We ran r2SCAN meta-GGA on MnS (#119) and found that its magnetic moment is 0.0 Bohr magnetons per atom.

We ran r2SCAN meta-GGA on FrFeF6 (R-3) and found that its magnetic moment is 0.4 Bohr magnetons per atom.

When UNI (#129) is calculated with r²SCAN+D3(BJ), the magnetic moment is 0.7 Bohr magnetons per atom.

We ran AM05 on WCu3 (#221) and found that its magnetic moment is 0.1 Bohr magnetons per atom.

When MnCN2 (#187) is calculated with r2SCAN meta-GGA, the magnetic moment is 0.0 Bohr magnetons per atom.

When Ba2FeLi (#160) is calculated with rVV10+SOC (remark: not the ground state), the magnetic moment is 0.6 Bohr magnetons per atom.

When La2CrMoO8 (#5) (ε = +3% along [001], all other strain components zero) is calculated with r2SCAN meta-GGA, the magnetic moment is 0.2 Bohr magnetons per atom.

We ran HSE06 hybrid DFT on Hf2Mn3Ir (#166) (-1% isotropic strain within the (11-20) plane) (remark: not the ground state) and found that its magnetic moment is 1.4 Bohr magnetons per atom.

When Mn2CoAl (F-43m) is measured, the saturation moment per atom is 0.487 μB (inverse Heusler, arc-melted). We ran PBEsol+SOC on Mn2CoAl (#216) and found that its magnetic moment is 1.8 Bohr magnetons per atom.

When Co6SiGe2 (#189) is calculated with LDA (VWN), the magnetic moment is 0.5 Bohr magnetons per atom.

When orthorhombic CuGeO3 (ε = -1.5% along [010], all other strain components zero) is calculated with LDA+U (remark: not the ground state), the magnetic moment is 0.2 Bohr magnetons per atom.

When NbMnTe4 (P2/m) (on the lattice of IrMnTe4) is calculated with r²SCAN+SOC, the magnetic moment is 0.7 Bohr magnetons per atom.